First-principles data

compound; symmetry; method; remark; result
Ni15 O16; No. 166; DFT-r2SCAN; -; "theoretical density 6.65 g/cm3; formation energy with respect to competing phases 30 meV per atom; cohesive energy 4.85 eV atom⁻¹; D(EF) 0.26 per eV per atom"
3R-silver nickelate; -; DFT-r2SCAN; the magnetic order is undecided; magnetization M 0.25 μB per atom